Simulation summary

We ran HSE06 on Ni2W(CN)8 in I4/mcm, No. 140 and found that its calculated least direct gap is 2.53 eV.
We ran r2SCAN on DyIn3O6 in I212121, No. 24 (remark: 4f moments left out) and found that its magnetic moment is 0.0 μB per atom.
We ran HSE06 on Na3Sr2SbO6 in Fddd and found that its calculated band gap is 4.3 eV.
When Zr4CoNi3Ge4 in P-43m, No. 215 is calculated with r2SCAN, the volume is 17 Å³ per atom.
We ran r2SCAN+rVV10 on Rh2SnTe in P21/c, No. 14 and found that its bulk modulus is 140 GPa.
When CuIn2VSe4 in C2, No. 5 is calculated with r2SCAN, the electronic permittivity by r2SCAN is 13.10.
We ran r2SCAN+U on PtTi2O6 in Pnma and found that its density is 6.17 g/cm³.
When Cs2TeF6 in Fm-3m, No. 225 is calculated with r2SCAN+rVV10, the volume is 21 Å³ per atom.